Ag5F12Zn2 (C2/m) by DFT-r2SCAN → ΔE_hull 32 meV per atom, cohesive energy (E_coh) 3.13 eV/atom, volumetric mass density 5.62 g/cc